compound; space group; case; functional; 3D migration barrier [eV]
BaY2O4; Pnma; Ba migration by the interstitial mechanism, charge: 2, path: the easiest that leads in all three directions; r2SCAN on a learned potential's paths; 1.80